At the DFT-r2SCAN level, the (10-12) surface of Sr6GaN5 (space group P63/mcm) (ending in Sr over N) shows a direction-averaged surface stress (tensile positive) of 0.7 N/m.